DFT results

r²SCAN predicts that hexagonal Cr2GeB (#194) has a mean atomic volume of 11.6 Å³ per atom.

r2SCAN+U predicts that cubic Fe3CrO6 (#206) has a mean atomic volume of 10.3 Å³ per atom.